Computed values

Crystal & Space group & Functional & Heat of formation [eV/atom] \\
\hline
Al4GaPAs4 & Imm2 & r2SCAN & -0.62 \\